DFT results

crystal	symmetry	system	method	remark	net magnetic moment of the simulation cell (spin only) [μB]	largest single-site spin moment (m_max) [μB]	expt.
MnBaCO3F2	P63/m, #176	K_Ba, 1 in 6	GGA-PBEsol	-	29	3.999	-
SnGe2SiO8	Cmmm, #65	neutral Vac_Ge, 24-atom cell	GGA-PBEsol	-	3.962	0.485	-
chalcopyrite CuAlS2	I-42d	Au substituting for Al, 1 in 8	r²SCAN+D3(BJ)-ATM	doubtful	0.427	0.036	-
Cu2SO5	C2/m, #12	P_O (site 3 of 4), 1 in 20	r²SCAN	-	5	0.693	-
VTi2HfO8	Cm, #8	neutral Va_Ti (6-fold site), 36-atom cell	r²SCAN	-	1	0.735	-
CdCuCsSe2	C2/m, #12	neutral Vac_Cu, 30-atom cell	GGA-PBEsol	doubtful	0.496	0.116	-
Ba6S5Te	C2/m	neutral H interstitial, 36-atom cell	DFT-LDA	-	1	0.130	-
wolframite-type magnesium molybdate	-	Ti_Mo, 1 in 4	r²SCAN	-	2	0.771	-
kagome-staircase nickel orthovanadate	-	Pt_V, 1 in 4	HLE16	-	10.99	1.417	-
Cs4Au2AsBi	Amm2	Ge substituting for Bi, 1 in 4	r²SCAN	-	1	0.223	-
corundum-type In2O3	R-3c	Au substituting for In, 6.25% Au	GGA-PBEsol	doubtful: the k-mesh, or the interpolation on it, may be too coarse	1.926	0.795	-
Al3As2Sb	Pm, #6	neutral Vac_As (site 4 of 4), 48-atom cell	MS-PBEl	-	0.997	0.077	-
hexagonal iron germanide	-	-	r²SCAN	-	40.15	2.401	ordered moment 1.67 μB (hexagonal, for Fe, 4.2 K)
ZnCaBaS3	Cmcm, #63	neutral Ca_i, 36-atom cell	r²SCAN	doubtful	0.251	0.021	-
SnHfSr2O6	P21/c, #14	Nb_Hf, 1 in 4	r²SCAN+rVV10	-	1	0.539	-
B5P2As2Sb	Imm2, #44	Hg_B (next to 2 As and 2 Sb), 1 in 25	HSE	doubtful	0.000	0.000	-